Computed values

compound; space group; observed; method; result
Hg2SiO4; Fddd; -; HSE06; net spin moment 0.00 μB per atom
tetragonal manganese orthogermanate; I-42m, No. 121; Mn2GeO4 (δ, Sr2PbO4 type, Pbam): density 5.68 g/cm³ (X-ray density); r2SCAN+U; D_calc 4.03 g cm⁻³